Task: estimate the GGA-PBEsol result for HfLa$_2$MgO$_6$ in R3.
Answer: harmonic average of the effective mass of holes over crystal directions 1.080 mₑ and median ħω of optical transitions 8.185 eV

Q: What does r2SCAN+D3(BJ) give for AsN$_9$ in R-3?
A: The harmonic average of the effective mass of holes over crystal directions is 3.208 mₑ.

Task: estimate the r²SCAN result for Ca2TeF2 in P-3m1 (-0.5% biaxial strain in the (11-20) plane) (remark: doubtful).
Answer: harmonic average of the effective mass of holes over crystal directions 0.641 mₑ

Task: estimate the GGA-PBEsol result for SrGeS2O8 in R-3m.
Answer: harmonic average of the effective mass of holes over crystal directions 1.619 mₑ

Q: What does r2SCAN+D3(BJ) give for Sr2NH in Fd-3m (on the lattice of Sr2NF)?
A: The harmonic average of the effective mass of holes over crystal directions is 4.554 mₑ.

Q: What does HLE17 give for ordered Hf$_{0.5}$Ti$_{0.5}$O$_2$ in P4/nmm (remark: doubtful)?
A: The harmonic average of the effective mass of holes over crystal directions is 0.696 mₑ.

Q: What does BEEF-vdW give for LuTlTe$_2$ in P6$_3$/mmc?
A: The harmonic average of the effective mass of holes over crystal directions is 0.248 mₑ.

Task: estimate the r²SCAN result for ordered Hf$_{0.5}$Zr$_{0.5}$O$_2$ in P-4m2 (biaxially strained by +1.2% in the (001) plane) (remark: doubtful).
Answer: harmonic average of the effective mass of holes over crystal directions 1.451 mₑ

Q: What does optPBE-vdW give for ZnMg$_2$CdS$_4$ in P3m1?
A: The harmonic average of the effective mass of holes over crystal directions is 0.583 mₑ, the Voigt–Reuss–Hill shear modulus is 20.26 GPa, the Young's modulus (Voigt–Reuss–Hill average) is 54.37 GPa, the elastic stiffness c11 is 84.76 GPa and the elastic stiffness c12 is 45.68 GPa.

Q: What does GGA-PBEsol give for Nb2PbO6 in C2/c (remark: doubtful)?
A: The harmonic average of the effective mass of holes over crystal directions is 1.296 mₑ.

Task: estimate the rev-vdW-DF2 result for Ge3Bi2Te6 in R-3m (+1.8% shear strain between [1-100] and [0001]).
Answer: harmonic average of the effective mass of holes over crystal directions 0.090 mₑ, strain energy 0.905 meV per atom and τ$_{shear}$ 0.497 GPa

Task: estimate the vdW-DF2 result for NbCs$_2$O$_3$F in I4mm (keeping the Rb$_2$NbO$_3$F lattice).
Answer: harmonic average of the effective mass of holes over crystal directions 1.783 mₑ

Q: What does GGA-PBEsol give for CsICl$_6$ in R-3 (biaxially strained by -4.5% in the (0001) plane) (remark: doubtful: two programs disagree under PBEsol)?
A: The harmonic average of the effective mass of holes over crystal directions is 1.972 mₑ and the strain energy is 13.58 meV per atom.

Task: estimate the LDA result for C$_{11}$H$_8$BrN$_3$O in P-1 (under 1 GPa pressure) (remark: doubtful).
Answer: harmonic average of the effective mass of holes over crystal directions 2.177 mₑ

Q: What does r²SCAN give for SnTi$_2$Pb$_3$O$_9$ in Cm (-3% uniaxial strain parallel to [001])?
A: The harmonic average of the effective mass of holes over crystal directions is 0.647 mₑ, the strain energy is 8.865 meV per atom and the tension-positive uniaxial stress is -7.048 GPa.

Task: estimate the r²SCAN result for Ba$_2$SeH$_2$ in I4/mmm (-0.8% uniaxial strain parallel to [100]) (remark: doubtful: two programs disagree under PBEsol).
Answer: harmonic average of the effective mass of holes over crystal directions 2.323 mₑ